Compound	Case	Method	Remark	Lowest principal value of the elastic dipole (positive if it expands the crystal) (charge 0) [eV]	Middle principal value of the elastic dipole (positive if it expands the crystal) (charge 0) [eV]	Highest principal value of the elastic dipole (positive if it expands the crystal) (charge 0) [eV]
alpha-aluminium oxide	pair made of a Zr-on-Al substitution and a F-on-O substitution, in its lowest form at each charge	r²SCAN	the spin is unsure; not checked against measurements	15.5	23.3	41.3